crystal & symmetry & functional & result \\
\hline
cadmium hexafluorozirconate (CdZrF₆) & Fm3̄m, No. 225 & r2SCAN shifted to the HSE06 gap & static refractive index n(0) 1.41; ion-clamped dielectric constant 2.00; index of refraction n for 589 nm light 1.42; Abbe no. 73; direct absorption onset at α = 1 μm⁻¹ 8.87 eV; calculated E_onset − E_g 0.67 eV \\
PdGdSbO₆ & P312, No. 149 & HSE06 & calculated bandgap energy 3.47 eV \\
Ga₄Ir₃MgSr₂ & P4̄m2, No. 115 & r2SCAN & bulk modulus B 100 GPa \\
SrCaVP₂O₈ & P1̄, No. 2 & HSE06 & calculated bandgap energy 3.96 eV \\